First-principles data

formula & symmetry & system & theory & result \\
\hline
Hf$_{3}$ZrS$_{3}$Se$_{5}$ & P3m1 & ε$_{biax}$ = +1.2% in the (0001) plane & PET-OMAD-S+D3(BJ) (machine-learned potential) & energy relative to the unstrained cell 2.563 meV/atom; mean in-plane stress, positive in tension 1.565 GPa \\
TaNb$_{6}$C$_{7}$ & R$\bar{3}$m & - & PET-MAD-S 1.6 (machine-learned potential) & shear modulus (Hill average) 118.0 GPa; Young's modulus (Hill average) 301.2 GPa; elastic constant C11 374.9 GPa; elastic constant C12 124.3 GPa; elastic constant C13 174.1 GPa; elastic constant C33 327.5 GPa \\
K2PdC2 & P-3m1 & - & DFT-PBE & volume 24.4 Å³/atom \\
graphite (C) & P63/mmc & -1.6% biaxial strain in the (0001) plane & rev-vdW-DF2 & strain normal to the (0001) plane -0.335 % \\
Ge$_{4}$SnSiN$_{8}$ & R3m & ε$_{biax}$ = +0.5% in the (0001) plane & DFT-PBEsol & volume 10.3 Å³/atom \\
Cd$_{2}$Mn$_{3}$O$_{5}$ & I4/mmm & - & DFT-PBEsol & formation energy -1.11 eV/atom \\
CaCo$_{3}$Pt$_{4}$O$_{12}$ & Im$\bar{3}$ & - & DFT-r2SCAN & net magnetic moment 0.45 μB/atom \\
Ag$_{3}$SiP$_{7}$ & P2$_{1}$/m & - & PET-OMat-S (machine-learned potential) & formation energy -0.04 eV/atom \\